Calculated properties

We ran DFT-HSE06 on a BeHgS$_2$(100) slab [Pmn2$_1$, No. 31] (film thickness 5.5 Å) and found that its valence band maximum below the vacuum level is 6.75 eV.
We ran DFT-HSE06 on a (11$\bar{2}$0)-cut slab of potassium hexafluoroiridate(V) (≈8-Å-thick layer with the outermost F substituted by Cl, indices in the ordered crystal's lattice basis) and found that its valence band maximum below the vacuum level is 8.13 eV.
We ran DFT-r2SCAN on the (010) surface of CaAg2GeF8 [Cmmm] (11.4 Å film) and found that its valence band maximum below the vacuum level is 6.29 eV.
We ran DFT-HSE06 on the (11-20) surface of Mg2CdHgSe4 [P3m1] (8.6 Å film) and found that its valence band maximum below the vacuum level is 6.34 eV.